Crystal; Case; Functional; Remark; Result
elementary step CHNH₂* → NH₂* + CH* over (Ni,Si)-terminated NiSi(010) indexed with b < a < c; -; harmonic transition-state theory on optB88-vdW//rev-vdW-DF2; the same calculation in rev-vdW-DF2 missed its lab check on barriers; "200 °C forward rate constant, log10(k/s⁻¹) 4.6; 300 °C forward rate constant, log10(k/s⁻¹) 6.2; 400 °C forward rate constant, log10(k/s⁻¹) 7.4; lg(k_rev/s⁻¹) at 300 °C, site-normalised, unit coverages 0.3"
CH₃C(O)O* → CH₂C(O)O* + H* on Co(0001); -; harmonic transition-state theory on RPBE//rev-vdW-DF2; -; "200 °C forward rate constant, log10(k/s⁻¹) -5.0; 300 °C forward rate constant, log10(k/s⁻¹) -2.1; 400 °C forward rate constant, log10(k/s⁻¹) 0.0; lg(k_rev/s⁻¹) at 300 °C, site-normalised, unit coverages 7.4"
Al(C₂H₅)Br* dissociation to AlBr* + C₂H₅* on Al₃Ta(110)-Al; -; harmonic transition-state theory on r²SCAN+rVV10//rev-vdW-DF2; "the same calculation in rev-vdW-DF2 missed its lab check on barriers; the saddle has no imaginary mode on a rigid slab"; "200 °C forward rate constant, log10(k/s⁻¹) 2.6; 300 °C forward rate constant, log10(k/s⁻¹) 4.3; 400 °C forward rate constant, log10(k/s⁻¹) 5.4"
transfer of one H atom from adsorbed cyclo[CH₂CH₂CH₂CH₂CH₂CH] to the surface, giving cyclo[CH₂CH₂CH₂CH₂CHCH]*, on the aluminum-terminated (100) facet of RuAl; -; harmonic transition-state theory on r²SCAN+rVV10//rev-vdW-DF2; the same calculation in rev-vdW-DF2 missed its lab check on barriers; "200 °C forward rate constant, log10(k/s⁻¹) 0.9; 300 °C forward rate constant, log10(k/s⁻¹) 3.1; 400 °C forward rate constant, log10(k/s⁻¹) 4.6; lg(k_rev/s⁻¹) at 300 °C, site-normalised, unit coverages 9.2"
SiBr₂N(CH₃)₂* → SiBrN(CH₃)₂* + Br* on the Si-terminated (10-11) surface of hexagonal MoSi₂; -; harmonic transition-state theory on r²SCAN+rVV10//rev-vdW-DF2; the same calculation in rev-vdW-DF2 missed its lab check on barriers; "200 °C forward rate constant, log10(k/s⁻¹) 11.0; 300 °C forward rate constant, log10(k/s⁻¹) 11.3; 400 °C forward rate constant, log10(k/s⁻¹) 11.5"
reaction Ru(C2H5)Cp(CO)2* → Ru(cyclo[CCHCHCHCH])(C2H5)(CO)2* + H* on Ru(0001) precovered with 5.0 C2H5 per nm²; in-plane cell area 1.59 nm²; harmonic transition-state theory on optB88-vdW//rev-vdW-DF2; "the same calculation in rev-vdW-DF2 missed its lab check on clean surfaces' barriers; the layer rearranges into a higher form than its reference, and a lower one may exist; the search may have missed a lower arrangement of the layer; may be too fast, as any rise to the separated fragments isn't counted"; "200 °C forward rate constant, log10(k/s⁻¹) 7.2; 300 °C forward rate constant, log10(k/s⁻¹) 8.3; 400 °C forward rate constant, log10(k/s⁻¹) 9.0; log10 of the reactive sticking coefficient at 300 °C, neglecting site blocking by the layer -1.2"
the reaction Rh(EtCp)(chd)* + O* → Rh(cyclo[C(CHCH3)CHCHCHCH])(chd)* + OH* on Rh(111); chd: 1,3-cyclohexadiene; harmonic transition-state theory on RPBE//rev-vdW-DF2; -; "log10 of the forward rate coefficient in s⁻¹ per surface site at 200 °C, for unit coverages of the reactants 2.8; log10 of the forward rate coefficient in s⁻¹ per surface site at 300 °C, for unit coverages of the reactants 4.6; log10 of the forward rate coefficient in s⁻¹ per surface site at 400 °C, for unit coverages of the reactants 5.9; lg(k_rev/s⁻¹) at 300 °C, site-normalised, unit coverages 0.6"
*SiClN(C(CH₃)(NCH₃))(CH₃) → *SiN(C(CH₃)(NCH₃))(CH₃) + *Cl on δ-Ni₂Si(100) (Ni-term., b < a < c); -; harmonic transition-state theory on RPBE//rev-vdW-DF2; the surface itself rearranges; "200 °C forward rate constant, log10(k/s⁻¹) 10.9; 300 °C forward rate constant, log10(k/s⁻¹) 11.1; 400 °C forward rate constant, log10(k/s⁻¹) 11.3; lg(k_rev/s⁻¹) at 300 °C, site-normalised, unit coverages 8.9"
N₂H₄(ad) → 2 NH₂(ad) on Mo(110) (CH₂CHCH₂ precoverage: 2.7 nm⁻²); in-plane cell area 1.12 nm²; harmonic transition-state theory on RPBE//rev-vdW-DF2; -; "200 °C forward rate constant, log10(k/s⁻¹) 12.2; 300 °C forward rate constant, log10(k/s⁻¹) 12.4; 400 °C forward rate constant, log10(k/s⁻¹) 12.5; lg(k_rev/s⁻¹) at 300 °C, site-normalised, unit coverages -13.7"
AlH(CH₃)Cl(ads) → AlHCl(ads) + CH₃(ads) on mixed-terminated (Al/Sc) Al₃Sc(111); -; harmonic transition-state theory on r²SCAN+rVV10//rev-vdW-DF2; the same calculation in rev-vdW-DF2 missed its lab check on barriers; "200 °C forward rate constant, log10(k/s⁻¹) 4.9; 300 °C forward rate constant, log10(k/s⁻¹) 6.2; 400 °C forward rate constant, log10(k/s⁻¹) 7.1; lg(k_rev/s⁻¹) at 300 °C, site-normalised, unit coverages 7.5; log10 of the probability of reaction per surface impingement from the gas at 300 °C 0.0"
SiH₂CH₃* dissociation to CH₃* + SiH₂* on Mo₃Si(110)-Si; -; harmonic transition-state theory on r²SCAN+rVV10//rev-vdW-DF2; the same calculation in rev-vdW-DF2 missed its lab check on barriers; "200 °C forward rate constant, log10(k/s⁻¹) 0.6; 300 °C forward rate constant, log10(k/s⁻¹) 2.7; 400 °C forward rate constant, log10(k/s⁻¹) 4.1; lg(k_rev/s⁻¹) at 300 °C, site-normalised, unit coverages 5.1"
SiH₃Br(ads) → SiH₃(ads) + Br(ads) on Si-terminated tetragonal WSi₂(112); -; harmonic transition-state theory on RPBE//rev-vdW-DF2; the reactant is unbound in this method, so this means little; "200 °C forward rate constant, log10(k/s⁻¹) 8.5; 300 °C forward rate constant, log10(k/s⁻¹) 9.0; 400 °C forward rate constant, log10(k/s⁻¹) 9.4"
*CH₃C(CH₃)NC(CH₃)NC(CH₂)CH₂ + *O → *CH₃C(CH₂)NC(CH₃)NC(CH₂)CH₂ + *OH on Cu(111); -; harmonic transition-state theory on optB88-vdW//rev-vdW-DF2; the same calculation in rev-vdW-DF2 missed its lab check on barriers; "log10 of the forward rate coefficient in s⁻¹ per surface site at 200 °C, for unit coverages of the reactants 10.2; log10 of the forward rate coefficient in s⁻¹ per surface site at 300 °C, for unit coverages of the reactants 10.4; log10 of the forward rate coefficient in s⁻¹ per surface site at 400 °C, for unit coverages of the reactants 10.6; lg(k_rev/s⁻¹) at 300 °C, site-normalised, unit coverages 7.2"
reaction Ir(hfac)* → Ir* + hfac* on Ir(111); hfac: hexafluoroacetylacetonate; harmonic transition-state theory on RPBE//rev-vdW-DF2; "the barrier may be too low, as DFT didn't follow the whole path; DFT didn't follow the whole path"; "200 °C forward rate constant, log10(k/s⁻¹) -8.4; 300 °C forward rate constant, log10(k/s⁻¹) -4.7; 400 °C forward rate constant, log10(k/s⁻¹) -2.2; lg(k_rev/s⁻¹) at 300 °C, site-normalised, unit coverages 13.1"
CH₃CH* → CH₂CH* + H* on Al/Ir-terminated IrAl(110); -; harmonic transition-state theory on optB88-vdW//rev-vdW-DF2; the same calculation in rev-vdW-DF2 missed its lab check on barriers; "200 °C forward rate constant, log10(k/s⁻¹) 6.8; 300 °C forward rate constant, log10(k/s⁻¹) 7.9; 400 °C forward rate constant, log10(k/s⁻¹) 8.6; lg(k_rev/s⁻¹) at 300 °C, site-normalised, unit coverages 3.4"
CH₃CH(CH)NC(CH₃)NCH(CH₃)CH₃(ads) → CH₃CH(CH₃)NC(CH₃)N(ads) + CH₃CHCH(ads) on mixed-terminated (Al/Co) CoAl(110); -; harmonic transition-state theory on optB88-vdW//rev-vdW-DF2; "the same calculation in rev-vdW-DF2 missed its lab check on barriers; the program warned about an electronic state"; "200 °C forward rate constant, log10(k/s⁻¹) 5.6; 300 °C forward rate constant, log10(k/s⁻¹) 7.0; 400 °C forward rate constant, log10(k/s⁻¹) 8.0; lg(k_rev/s⁻¹) at 300 °C, site-normalised, unit coverages -0.9"
the reaction C2H2* → 2 CH* on Si-terminated TiSi(210) (axes b < c < a); -; harmonic transition-state theory on optB88-vdW//rev-vdW-DF2; the same calculation in rev-vdW-DF2 missed its lab check on barriers; "200 °C forward rate constant, log10(k/s⁻¹) 0.0; 300 °C forward rate constant, log10(k/s⁻¹) 2.3; 400 °C forward rate constant, log10(k/s⁻¹) 4.0; lg(k_rev/s⁻¹) at 300 °C, site-normalised, unit coverages 4.2; log10 of the probability of reaction per surface impingement from the gas at 300 °C 0.0"
the reaction Co(CH2CHCH2)* → Co* + CH2CHCH2* on Si-terminated CoSi2(111) precovered with 16.1 Si per nm²; 1.12 nm² cell; harmonic transition-state theory on RPBE//rev-vdW-DF2; -; "200 °C forward rate constant, log10(k/s⁻¹) 2.6; 300 °C forward rate constant, log10(k/s⁻¹) 4.3; 400 °C forward rate constant, log10(k/s⁻¹) 5.6; lg(k_rev/s⁻¹) at 300 °C, site-normalised, unit coverages 9.8"
reaction chain-C6* → 2 CCC* on Al/Rh-terminated RhAl(110); chain-C6: a chain of bare carbon atoms; harmonic transition-state theory on r²SCAN+rVV10//rev-vdW-DF2; "the same calculation in rev-vdW-DF2 missed its lab check on barriers; a much lower path may exist"; "200 °C forward rate constant, log10(k/s⁻¹) -10.4; 300 °C forward rate constant, log10(k/s⁻¹) -6.5; 400 °C forward rate constant, log10(k/s⁻¹) -3.8; lg(k_rev/s⁻¹) at 300 °C, site-normalised, unit coverages 9.3"
fragmentation of adsorbed SiH₄ into adsorbed SiH₃ and one hydrogen adatom on the Si-terminated (111) face of C54 TiSi₂ precovered with chlorine at an areal density of 7.3 atoms/nm²; in-plane cell area 1.36 nm²; harmonic transition-state theory on r²SCAN+rVV10//rev-vdW-DF2; "the same calculation in rev-vdW-DF2 missed its lab check on clean surfaces' barriers; the surface itself rearranges; the layer rearranges into a lower form than its reference; the layer has a lower arrangement that the search missed; counts from the reactant's rearranged layer; the top may be too high, as its layer is in a higher form than the reactant's; may include a further rebuilding of the surface"; "200 °C forward rate constant, log10(k/s⁻¹) 4.8; 300 °C forward rate constant, log10(k/s⁻¹) 5.9; 400 °C forward rate constant, log10(k/s⁻¹) 6.6"
the reaction N(CH3)2* + O* → CH3NCH2* + OH* on W(110); -; harmonic transition-state theory on RPBE//rev-vdW-DF2; -; "log10 of the forward rate coefficient in s⁻¹ per surface site at 200 °C, for unit coverages of the reactants -1.3; log10 of the forward rate coefficient in s⁻¹ per surface site at 300 °C, for unit coverages of the reactants 1.1; log10 of the forward rate coefficient in s⁻¹ per surface site at 400 °C, for unit coverages of the reactants 2.8; lg(k_rev/s⁻¹) at 300 °C, site-normalised, unit coverages 4.7"
the reaction Si3H8* + Cl* → SiH3SiH2SiH2* + HCl* on Co/Si-terminated CoSi(100); -; harmonic transition-state theory on RPBE//rev-vdW-DF2; an adsorbate has partly split; "log10 of the forward rate coefficient in s⁻¹ per surface site at 200 °C, for unit coverages of the reactants 1.1; log10 of the forward rate coefficient in s⁻¹ per surface site at 300 °C, for unit coverages of the reactants 3.2; log10 of the forward rate coefficient in s⁻¹ per surface site at 400 °C, for unit coverages of the reactants 4.7; lg(k_rev/s⁻¹) at 300 °C, site-normalised, unit coverages 8.3"
reaction TiCpCl3* + Al(CH3)3* → Al(CH3)3Cl* + TiCpCl2* on Al-terminated γ-TiAl(110); -; harmonic transition-state theory on RPBE//rev-vdW-DF2; "may include the slab's own magnetism; only an estimate, as no saddle converged"; "log10 of the forward rate coefficient in s⁻¹ per surface site at 200 °C, for unit coverages of the reactants 1.6; log10 of the forward rate coefficient in s⁻¹ per surface site at 300 °C, for unit coverages of the reactants 3.2; log10 of the forward rate coefficient in s⁻¹ per surface site at 400 °C, for unit coverages of the reactants 4.4; lg(k_rev/s⁻¹) at 300 °C, site-normalised, unit coverages 0.3"
Ti(NH₃)Cl₄(ads) → TiCl₄(ads) + NH₃(ads) on mixed-terminated (N/Ti) TiN(100); -; harmonic transition-state theory on optB88-vdW//rev-vdW-DF2; "the same calculation in rev-vdW-DF2 missed its lab check on barriers; only an estimate, as no saddle converged"; "200 °C forward rate constant, log10(k/s⁻¹) 5.3; 300 °C forward rate constant, log10(k/s⁻¹) 6.9; 400 °C forward rate constant, log10(k/s⁻¹) 8.0"